DFT results

According to r2SCAN on HSE06 geometries, a nearest-neighbor In_Hf–Sc_Hf pair in monoclinic hafnium dioxide (charge -1, spin 1/2, about C1 symmetry, nucleus: O with 2 Hf at 2.05 to 2.07 Å and 1 Sc at 2.15 Å, 2.4 Å from the atom with the most spin) (remark: a lower, rearranged state exists; in a test radical the isotropic part was over 25% off the all-electron value) has an a_iso(¹⁷O) of -50.2 MHz and an anisotropic ¹⁷O hyperfine coupling constant b (A∥ = a + 2b) of -38.1 MHz.
According to PBEsol ΔSCF on r2SCAN+rVV10 geometries, a C atom (in C4H10InO3; bonded to 2 H, O and C) of the adsorbed product of the step O-InEt2* + O3 → O-InEt(OOOEt)* (earlier: InEt3 binds at O-H and loses Et as C2H6) on α-cristobalite SiO2 (101) with silanol number αOH = 4.9 nm⁻² (single silanols) (adsorbate coverage of 0.61 per nm²) (remark: its lab check passed, but had no case like this; the product may have lower forms) has a C 1s core ionization energy (relative to the vacuum level of the surface with no adsorbate, calibrated using one experimental peak) of 291.82 eV.